Calculated properties

compound	case	theory	remark	result
CH3CH2CH2* dissociation to CH3CH2CH* + H* at the (110) surface of molybdenum	-	optB88-vdW//rev-vdW-DF2	the same calculation in rev-vdW-DF2 missed its lab check	forward activation barrier from the adsorbed reactant 0.61 eV
aqueous-phase reaction MoO2(C2H3O2)(OH)(H2O)2 → MoO3(C2H3O2)⁻ + 2 H2O + H⁺	ligand, in any protonation state: acetate	LC-ωPBE-D3(BJ)/SMD//B3LYP-D4 with no outer waters and a literature proton hydration energy	the same calculation in ωB97M-V/SMD missed its lab check; the method's mean absolute error on like measurements is 4.1 log units	negative base-10 logarithm of the acid dissociation constant at 25 °C -0.6
TiN(111), with a full layer of O in the places of the next N, and H on one O in three	Al atom (bonded to 2 C and Cl, and to O of the surface) of intact adsorbed AlMe2Cl, coverage 1.08 per nm²	r2SCAN ΔSCF on r2SCAN+rVV10 geometries	not checked against measurements; an idealized termination	Al 2p3/2 core-level shift (CLS) referenced to Al coordinated by 2 C and Cl in the free AlMe2Cl molecule, aligned to the vacuum level by adding the adsorbate-free surface's work function -3.37 eV; initial-state part of the Al 2p3/2 shift (relative to Al bonded to 2 C and Cl in gaseous AlMe2Cl, after adding the adsorbate-free surface's work function) -1.59 eV; final-state (screening) part of the Al 2p3/2 shift (relative to Al bonded to 2 C and Cl in gaseous AlMe2Cl, after adding the adsorbate-free surface's work function) -1.78 eV
initially bare Cu(110), after adsorbing 1.4 Cl per nm²	reaction 1/2 Cl2(g) → Cl(surface), 0.72 nm² cell	rev-vdW-DF2//r2SCAN+rVV10	r2SCAN+rVV10 missed its lab check	integral reaction energy at this coverage, averaged from zero coverage -2.18 eV
a single Co adatom on one layer of pseudomorphic Ni on Co(0001)	-	transition-state theory on RPBE	not checked against measurements; the added element's arrangement is assumed	single-path hopping rate in the most favourable direction at 25 °C 5.1e+10 s⁻¹; single-path hopping rate in the most favourable direction at 100 °C 1.1e+11 s⁻¹
gaseous SnMe3(iPr)	name: isopropyltrimethyltin	binary-encounter-Bethe (BEB) theory on Hartree-Fock orbitals with an ωB97M-V threshold	not checked against measurements	total EI cross section (10 eV) 0.240 Å²; total EI cross section (12 eV) 1.01 Å²; total EI cross section (15 eV) 2.73 Å²; total EI cross section (20 eV) 7.74 Å²; total EI cross section (30 eV) 14.7 Å²; total EI cross section (50 eV) 20.2 Å²
amorphous SiO2 of low density	one Ar atom, at one cell's bottleneck, in a ring of 9 Si and 9 O atoms, centred 2.78 Å from the nearest atom of the undisturbed glass, closest contact Ar to O 2.93 Å	r2SCAN+rVV10	the glass is a bond-switching model	distance covered in the barrier-crossing hop 4.8 Å; maximum net displacement of a glass atom in the jump over the barrier 0.1 Å; energy barrier for that single jump from its higher-energy side at coarser settings 0.17 eV; E_m of that single hop from its lower-energy site (coarser settings) 0.18 eV
gas-phase dissociation InCl2(NEt2)⁻ → InCl(NEt2)⁻ + Cl	-	ωB97M-V//ωB97X-D3(BJ)	not checked against measurements	dissociation energy D_0 3.02 eV